Simulation summary

compound & case & theory & highest local vibrational mode (LVM) frequency with only this atom allowed to move [cm^-1] & Einstein-oscillator wavenumber ν̃_E for one atom vibrating along its second-stiffest axis in an otherwise rigid lattice [cm^-1] & Einstein wavenumber along the softest principal axis (all other atoms fixed) [cm^-1] \\
\hline
AlN & H_i–V_N, charge -2, Cs symmetry, atom: the defect's H, with 3 Al as neighbours & r2SCAN meta-GGA & 2103 & 1418 & 1145 \\